| Crystal | Symmetry | Theory | Result |
|---|---|---|---|
| Rh2AgB | #164 | r2SCAN | interband ε2 (3 eV) 8.6; interband ε2 (5 eV) 6.8 |
| NaCuZr2Se5 | #63 | r2SCAN | electron effective mass 0.76 m_e |
| CsAu2PSe4 | #23 | r²SCAN + SOC | valence spin splitting 39 meV; valence spin splitting coefficient α 0.30 eV Å; conduction spin splitting 21 meV |
| InV(PO4)2 | #12 | r²SCAN+U | electron mass (at 4° from the normal to the bc plane) 39 m_e |
| Fe2TiGa | P4/mmm | r2SCAN | mean Bader charge (Fe) -0.43 e; mean Bader charge (Ti) 1.24 e; mean Bader charge (Ga) -0.37 e |
| Na4HgP2 | #166 | r²SCAN+rVV10 | electrons per atom (filled shells, Hg 5d) 9.9; band centre from the valence band top (filled shells, Hg 5d) -7.30 eV; electrons per atom (filled shells, P 3p) 4.6; band centre from the valence band top (filled shells, P 3p) -1.33 eV |
| C30H30CoF6N6O2 | #2 | r²SCAN+rVV10 | electrons per atom (filled shells, C 2p) 2.5; band centre from the valence band top (filled shells, C 2p) -6.20 eV; electrons per atom (filled shells, O 2p) 4.7; band centre from the valence band top (filled shells, O 2p) -4.80 eV; electrons per atom (filled shells, F 2p) 5.0; band centre from the valence band top (filled shells, F 2p) -7.59 eV |
| TaCoB | #11 | r2SCAN | formation energy -0.59 eV/atom |
| CaNi2Ge2 | #139 | r2SCAN | wavelength (dip in reflectance) 550 nm; reflectance (dip in reflectance) 36 % |
| Ba2La2Bi2P | #139 | r²SCAN+rVV10 | plasma frequency 1.98 eV; rms Fermi velocity 2.88 ×10⁵ m/s; resistivity times mean free path 40.5 ×10⁻¹⁶ Ω m²; lowest plasma frequency 1.15 eV; highest plasma frequency 2.28 eV; resistivity times mean free path along best axis 32.5 ×10⁻¹⁶ Ω m² |
| RbHgInI2 | C2/m | r²SCAN+rVV10 | volume 40.3 Å³/atom |
| La2Pd6B | #166 | r2SCAN | interband ε2 (0.5 eV) 28; interband ε2 (0.75 eV) 42; interband ε2 (1 eV) 32; interband ε2 (1.25 eV) 22; interband ε2 (1.5 eV) 21; interband ε2 (2 eV) 19 |